First-principles data

- AlB2-type TiB2 (space group P6/mmm), La substituting for Ti, 1 in 8: DFT-r2SCAN DOS near EF (about ±0.4 eV) 0.165 states/eV per atom
- trigonal Sn4Ge11Si (space group P3m1, no. 156): DFT-HSE06 DOS near EF (about ±0.4 eV) 0.064 states/eV per atom
- rhombohedral SrMg4AgZn2 intermetallic (space group R-3m, no. 166), neutral magnesium self-interstitial (Mg_i), simulation box of 32 atoms: DFT-PBEsol DOS near EF (about ±0.4 eV) 0.427 states/eV per atom
- orthorhombic MnGa6 intermetallic (space group Cmcm, no. 63), neutral gallium vacancy (V_Ga) (site 2 of 3), simulation box of 28 atoms: DFT-HSE06 DOS near EF (about ±0.4 eV) 0.360 states/eV per atom, spin polarisation near the Fermi level -7.13 %, net spin magnetization integrated over the cell 11.76 μB, maximum atom-resolved spin moment 3.439 μB
- orthorhombic Hf5IrGa2 intermetallic (space group Fmmm, no. 69): optB88-vdW DOS near EF (about ±0.4 eV) 1.024 states/eV per atom
- hexagonal Ti2ZnN (titanium zinc nitride) (space group P63/mmc, no. 194), carbon substitutional on nitrogen (C_N), 1/8 substitution: DFT-PBEsol DOS near EF (about ±0.4 eV) 0.555 states/eV per atom
- Ti5Si3 (space group P63/mcm), Nb substituting for Ti (15-fold site), 10% Nb: DFT (LDA) DOS near EF (about ±0.4 eV) 0.786 states/eV per atom
- monoclinic BaPd8P2 (barium palladium phosphide) (space group C2/m, no. 12), neutral phosphorus vacancy (V_P), simulation box of 33 atoms: DFT-PBEsol DOS near EF (about ±0.4 eV) 0.527 states/eV per atom
- tetragonal Si11C (space group P-4m2, no. 115): GFN1-xTB (tight binding) DOS near EF (about ±0.4 eV) 0.074 states/eV per atom
- TiTa2NbC4 (space group P4mm), Sc substituting for Ta (site 1 of 2), 1 in 8: DFT-r2SCAN DOS near EF (about ±0.4 eV) 0.284 states/eV per atom
- tetragonal TiCoAl intermetallic (space group I4mm, no. 107), niobium substitutional on titanium (Nb_Ti), 1/9 substitution: HISS DOS near EF (about ±0.4 eV) 0.515 states/eV per atom
- B2 IrAl (space group Pm-3m, no. 221), gallium substitutional on iridium (Ga_Ir), 1/16 substitution: r²SCAN+rVV10 DOS near EF (about ±0.4 eV) 0.294 states/eV per atom
- monoclinic In3Al2GaN5As (space group Cm, no. 8): DFT-r2SCAN DOS near EF (about ±0.4 eV) 0.074 states/eV per atom, mixing enthalpy with respect to Cm In3Ga3N5As and Cm In3Al3N5As -11.70 meV atom⁻¹
- tetragonal Sc3Si2 (scandium silicide) (space group P4/mbm, no. 127), neutral silicon vacancy (V_Si), simulation box of 30 atoms: BEEF-vdW DOS near EF (about ±0.4 eV) 0.964 states/eV per atom
- tetragonal YRh4NiGa2 intermetallic (space group P4/mmm, no. 123), neutral rhodium-on-nickel antisite (Rh_Ni), simulation box of 32 atoms: DFT-PBEsol DOS near EF (about ±0.4 eV) 0.773 states/eV per atom, spin polarisation near the Fermi level -18.47 %, net spin magnetization integrated over the cell 4.479 μB, maximum atom-resolved spin moment 0.652 μB
- tetragonal Cr5Rh intermetallic (space group P4/mmm, no. 123), molybdenum substitutional on chromium (Mo_Cr) (13-fold site), 1/20 substitution: DFT-PBEsol DOS near EF (about ±0.4 eV) 1.079 states/eV per atom, spin polarisation near the Fermi level 5.50 %, net spin magnetization integrated over the cell 2.988 μB, maximum atom-resolved spin moment 0.510 μB
- tetragonal Sr2Rh4Sn3Sb (strontium rhodium tin antimonide) (space group P-4m2, no. 115): rev-vdW-DF2 DOS near EF (about ±0.4 eV) 0.578 states/eV per atom
- Pd14ZnAs (space group Amm2), neutral Zn-on-Pd antisite (site 2 of 7), 32-atom cell: DFT-PBEsol DOS near EF (about ±0.4 eV) 1.078 states/eV per atom
- orthorhombic Nb12MoAl3 intermetallic (space group Pmmm, no. 47), mercury substitutional on aluminum (Hg_Al) (site 1 of 2), 1/6 substitution: DFT-HSE06 DOS near EF (about ±0.4 eV) 0.736 states/eV per atom
- In5Sn3 (space group P4/mmm), Pb substituting for Sn (site 1 of 2), 8.33% Pb: r²SCAN+SOC (remark: doubtful) DOS near EF (about ±0.4 eV) 0.442 states/eV per atom
- tetragonal La4HfAs5 (lanthanum hafnium arsenide) (space group I4, no. 79), tin substitutional on arsenic (Sn_As) (next to 2 Hf and 4 La), 1/15 substitution: OFR2 DOS near EF (about ±0.4 eV) 0.228 states/eV per atom
- half-Heusler ZrRuSb, silicon substitutional on antimony (Si_Sb), 1/8 substitution: SG4 DOS near EF (about ±0.4 eV) 1.117 states/eV per atom
- cubic CuMn5S8 (copper manganese sulfide) (space group F-43m, no. 216), neutral copper self-interstitial (Cu_i), simulation box of 28 atoms: DFT-HSE06 DOS near EF (about ±0.4 eV) 0.243 states/eV per atom, spin polarisation near the Fermi level 98.11 %, net spin magnetization integrated over the cell 21 μB, maximum atom-resolved spin moment 3.899 μB
- orthorhombic MgCdCu2O4 (magnesium cadmium copper oxide) (space group Cmmm, no. 65): DFT-PBEsol DOS near EF (about ±0.4 eV) 0.390 states/eV per atom, max. Γ phonon freq. (computed cell) 553.5 cm^-1
- C40 NbGe2, neutral germanium vacancy (V_Ge), simulation box of 27 atoms: DFT-r2SCAN DOS near EF (about ±0.4 eV) 0.363 states/eV per atom
- tetragonal Hf2Si (hafnium silicide) (space group I4/mcm, no. 140), copper substitutional on hafnium (Cu_Hf), x_Cu = 25%: DFT-HSE06 DOS near EF (about ±0.4 eV) 0.554 states/eV per atom
- tetragonal CeS2 (cerium sulfide) (space group P4/nmm, no. 129), iodine substitutional on sulfur (I_S) (8-fold site), 1/16 substitution: optB86b-vdW DOS near EF (about ±0.4 eV) 2.978 states/eV per atom, spin polarisation near the Fermi level 28.22 %, maximum atom-resolved spin moment 0.391 μB
- monoclinic Co3NiSe8 (cobalt nickel selenide) (space group C2/m, no. 12): DFT-r2SCAN DOS near EF (about ±0.4 eV) 0.516 states/eV per atom
- PbAlO3 (space group Pm-3m): DFT-PBEsol DOS near EF (about ±0.4 eV) 0.591 states/eV per atom, Voigt–Reuss–Hill shear modulus 64.27 GPa, isotropic Young's modulus in the Voigt–Reuss–Hill (VRH) scheme 169.5 GPa, elastic stiffness coefficient c11 208.2 GPa, elastic stiffness coefficient c12 129.9 GPa, elastic stiffness coefficient c44 89.64 GPa
- B2 CoGa (space group Pm-3m, no. 221), tantalum substitutional on cobalt (Ta_Co), 1/16 substitution: DFT-PBEsol DOS near EF (about ±0.4 eV) 0.651 states/eV per atom, spin polarisation near the Fermi level 8.34 %, net spin magnetization integrated over the cell 4.684 μB, maximum atom-resolved spin moment 0.427 μB
- SrPtGa6 (space group P4/mmm): r²SCAN+D3(BJ)+SOC DOS near EF (about ±0.4 eV) 0.269 states/eV per atom
- tetragonal Sr2MnO3Cl (space group P4/nmm, no. 129): DFT (LDA) DOS near EF (about ±0.4 eV) 0.193 states/eV per atom, spin polarisation near the Fermi level 90.43 %, maximum atom-resolved spin moment 3.507 μB